Computed values

[HSE06 ΔSCF on r²SCAN+rVV10 geometries] hydroxylated monoclinic HfO2(001), with 7.6 bridging OH per nm², N atom (bonded to 2 C, and to Hf of the surface) of intact adsorbed pyridine, coverage 0.95 per nm² (remark: not checked against measurements): core-level N 1s binding-energy shift (relative to N bonded to 2 C in gaseous pyridine) = 0.42 eV